Computed values

CdSeTe (75% Te)–HgMgTe (56.25% Hg) heterointerface on a (001) CdSe0.25Te0.75 substrate by HSE06+SOC => conduction band offset (second layer relative to the first layer) -0.045 eV, valence band offset (first layer relative to the second layer) -0.119 eV, computed bandgap of the first layer 1.148 eV, computed bandgap of the second layer 0.983 eV
a-Zr0.6Nd0.4O1.8/gallium nitride stack by r2SCAN with hybrid band edges (remark: a learned potential made the glass; this method failed a lab check: barrier for electrons; 4f levels left out) => electron tunneling barrier 1.493 eV
α-FeSi2 on Si(001), with segregated In by r2SCAN with HSE06 band edges (remark: this method failed its lab check) => barrier height ΦBn 0.71 eV, barrier height ΦBp 0.41 eV
Sb_Si at the graded SiO2/Si(001) interface, 1.69×10¹⁴ per cm² by HSE06 hybrid DFT (remark: a nearly equal site gives another shift; energies inside the oxide are probably several eV too high; an idealized interface; this method failed its lab check) => energy change on moving the impurity from the main interface site to a substitutional site in the silicon interior -0.07 eV, E(Si site, 3rd atomic layer of Si) − E(main interface site) 0.00 eV, solute energy relative to the main interface site (Si site, second atomic layer on the Si side) 0.00 eV, energy difference ΔE (Si site in the bulk-like region of SiO2 minus main interfacial site) 5.51 eV
P63/mmc BN(0001) on P4/nmm NaMgAs(001) by r2SCAN+rVV10 with HSE06 band edges => valence band offset (film relative to the substrate) -3.70 eV, conduction band offset (film relative to the substrate) 0.06 eV
iron(110)/Co-ended cobalt monosilicide (111) stack by r2SCAN+rVV10 => work of interfacial separation per unit area 3.60 J/m2, adhesion work (no more than twice the surface energy of the metal) 3.60 J/m2, contact angle 74 degrees, interlayer distance at the interface 0.98 Å
a-TiO2/1L-WSe2 stack by r2SCAN with hybrid band edges (remark: a learned potential made the glass; this method failed its lab check) => electron tunneling barrier -0.404 eV, hole tunneling barrier 3.302 eV
WC on Ge(110) by r2SCAN with HSE06 band edges (remark: this method failed its lab check) => barrier height ΦBn 0.46 eV, barrier height ΦBp 0.20 eV
β-Al0.75In0.5Ga0.75O3–β-(Al0.375Ga0.625)2O3 heterointerface on a (010) β-Al1.25In0.5Ga0.25O3 substrate by a dielectric-dependent hybrid+SOC (remark: this method failed a lab check: barrier for holes) => valence band offset (first layer relative to the second layer) -0.005 eV
cerium(001)/niobium monoboride (111) stack by r2SCAN+rVV10 => work of interfacial separation per unit area 3.14 J/m2, adhesion work (no more than twice the surface energy of the metal) 2.92 J/m2, contact angle 0 degrees, interlayer distance at the interface 2.25 Å
AlGaSb (31.25% Al)–AlGaSb (18.75% Al) heterointerface on a (001) InAs substrate by HSE06+SOC => conduction band offset (second layer relative to the first layer) -0.130 eV, valence band offset (first layer relative to the second layer) -0.055 eV, computed bandgap of the first layer 0.996 eV, computed bandgap of the second layer 0.810 eV
ruthenium(0001)/lanthanum oxyorthosilicate (100) stack by r2SCAN+rVV10 with HSE06 band edges => barrier height ΦBn 2.68 eV